Simulation summary

Formula	System	Method	Remark	Nuclear quadrupole coupling constant C_Q of ¹⁷O [MHz]
low-density amorphous InGaZnO$_{4}$ (4.75 g/cm³)	O atom (bonded to 1 In and 2 Ga at 1.84 to 2.24 Å), pristine, quenched model 3	r²SCAN with semicore states	such values missed their lab check; a learned potential made the glass	5.40